Formula & System & Theory & Result \\
\hline
[Al(C2HO4)(H2O)4]²⁺ in aqueous solution & octahedral, singlet, ligand bound by 2 carboxyl O, protonated at carboxyl O; ligand, in any protonation state: oxalate & B3LYP-D4/C-PCM with 12 explicit outer waters & mean bond length from Al to the ligand's carboxyl O 1.946 Å; mean bond length from Al to water 1.889 Å; number of hydrogen bonds donated to the outer waters 9; number of hydrogen bonds accepted from the outer waters 2 \\
[Al(C2H4NO2)(OH)(H2O)3]⁺(aq) & octahedral, singlet, ligand bound by 1 amine N and 1 carboxyl O; ligand, in any protonation state: glycinate & B3LYP-D4/C-PCM with 12 explicit outer waters & mean bond length from Al to the ligand's carboxyl O 1.884 Å; mean bond length from Al to the ligand's amine N 2.051 Å; mean bond length from Al to hydroxide 1.819 Å; mean bond length from Al to water 1.949 Å; number of hydrogen bonds donated to the outer waters 8; number of hydrogen bonds accepted from the outer waters 4 \\